With r2SCAN+rVV10, we obtain for InHf2GeTe2 (P63/mmc) a bulk modulus K of 58 GPa. With r2SCAN+U, we obtain for Ni4In2RhSbO12 (R3) a G-modulus of 70 GPa and an E of 186 GPa. Calculations on a CdPdIn2Te4(102) slab (I-42m) with r²SCAN yield a surface energy per unit area of 0.2 J/m². Calculations on the (010) surface of TaPt3 (Pmmn) with r²SCAN yield a work function Φ of 5.1 eV.